Calculated properties

| compound | space group | functional | computed energy of the lowest unoccupied state relative to the highest occupied state [eV] |
|---|---|---|---|
| ordered HgS₀.₆₂₅Se₀.₃₇₅ | P3m1, No. 156 | PBEsol+D3 | 0.000 |